DFT results

Gd-Lu-Hg compound GdLuHg₂ [P4/mmm]
functional: DFT-r2SCAN
Gd-5d N(E_F) per eV per Gd atom: 1.43
Gd-4f N(E_F) per eV per Gd atom: 0.042
Lu-5d N(E_F) per eV per Lu atom: 0.88
Lu-4f N(E_F) per eV per Lu atom: 0.001
Hg-5d N(E_F) per eV per Hg atom: 0.035

cesium bismuth fluoride CsBiF₄ [Cmcm]
functional: DFT-r2SCAN
occupation n_5p per Cs atom: 6.0
normalized first moment of the occupied Cs 5p projected density of states about the VBM: -6.56 eV
occupation n_6s per Bi atom: 1.8
normalized first moment of the occupied Bi 6s projected density of states about the VBM: -7.88 eV
occupation n_6p per Bi atom: 1.0
normalized first moment of the occupied Bi 6p projected density of states about the VBM: -4.64 eV

lead technetium bromide PbTcBr₆ [C2/m]
functional: r²SCAN+rVV10
Tc–Br nearest-neighbor distance: 2.51 angstrom
Pb–Br nearest-neighbor distance: 3.04 angstrom

Zr2ZnN [P63/mmc]
functional: DFT-r2SCAN
absorption cross section per particle volume (C_abs/V) for a small sphere immersed in water, 400 to 700 nm: 16 μm²/μm³
absorption cross section per particle volume (C_abs/V) for a small sphere immersed in water, 700 to 1350 nm: 5.3 μm²/μm³

Sr-Ag-Zn compound SrAg₄Zn₂ [I4/mmm]
functional: DFT-r2SCAN
hyperbolic spectral bandwidth Δ(ħω): 0.00 eV
average interband contribution to Im(ε) in the 800–2500 nm range: 40

tungsten iron boride W₃FeB₃ [Cmcm]
functional: DFT-r2SCAN
volume: 10 Å³/atom

Sr₄SbSe₂Cl [I4/mmm]
functional: r²SCAN+rVV10
n-type DOS effective mass: 0.77 m_e
300 K effective density of conduction-band states N_C: 1.7e+19 cm^-3
energy separation between the two lowest conduction bands: 0.00 eV
effective mass (holes): 0.49 m_e
m*_DOS,h: 0.80 m_e
effective valence band density of states (300 K): 1.8e+19 cm^-3

CoC₈O₄F₄·4H₂O [P-1]
functional: r²SCAN+U+rVV10
V_zz at the Co nucleus: -9.97 ×10²¹ V/m²
asymmetry parameter η of the Co EFG tensor: 0.85
size of the Co NMR quadrupolar coupling C_Q: 101 MHz
highest-frequency Co NQR line: 20.0 MHz

lanthanum magnesium cobalt boride La₂MgCo₅B₂ [P4/mbm]
functional: DFT-r2SCAN
ΔE_f: 0.0 eV per atom

uranium neptunium bromide UNpBr₆ [C2/m]
functional: r²SCAN+rVV10 shifted to the HSE06 gap
refractive index n_b at 589 nm: 1.89
index of refraction at 589 nm along a principal axis tilted 23° from a: 2.01
refractive index n for 589 nm light polarised at 40° to the c axis: 2.03

Ca-Au-Ga-Al compound CaAu₂GaAl [P4/nmm]
functional: DFT-r2SCAN
occupation n_5d per Au atom: 9.6
centre of gravity of the occupied Au 5d states with respect to the Fermi energy: -5.38 eV
occupation n_4s per Ga atom: 1.4
centre of gravity of the occupied Ga 4s states with respect to the Fermi energy: -6.39 eV
occupation n_4p per Ga atom: 2.5
centre of gravity of the occupied Ga 4p states with respect to the Fermi energy: -3.26 eV

calcium palladium copper silicide Ca₂Pd₃CuSi₄ [P-4m2]
functional: DFT-r2SCAN
resistivity–mean free path product along the worst axis: 21.5 ×10⁻¹⁶ Ω m²

LiAl(CN₂)₂ [Pbcn]
functional: DFT-r2SCAN
n-type DOS effective mass: 1.8 m_e
300 K effective density of conduction-band states N_C: 6e+19 cm^-3
energy separation between the two lowest conduction bands: 0.00 eV
effective mass (holes): 2.4 m_e
m*_DOS,h: 5.1 m_e
effective valence band density of states (300 K): 2.9e+20 cm^-3

niobium molybdenum tin silicide Nb₃Mo₃SnSi [R3]
functional: DFT-r2SCAN
V_zz at the Nb nucleus: 4.38 ×10²¹ V/m²
asymmetry parameter η of the Nb EFG tensor: 0.13
size of the Nb NMR quadrupolar coupling C_Q: 33.9 MHz
highest-frequency Nb NQR line: 5.64 MHz
V_zz at the Mo nucleus: 7.32 ×10²¹ V/m²
asymmetry parameter η of the Mo EFG tensor: 0.02

magnesium scandium sulfide Mg₃ScS₄ [Cmmm]
functional: DFT-r2SCAN
magnetic moment: 0.0 μB per atom

La₂Pt₂SbP [P3m1]
functional: DFT-r2SCAN
shear modulus G: 38.0 GPa
E: 102 GPa
Poisson's ratio σ: 0.34
crystal density: 9.65 g/cm^3
bulk modulus −V(∂P/∂V): 99.8 GPa
elastic anisotropy (universal index): 0.20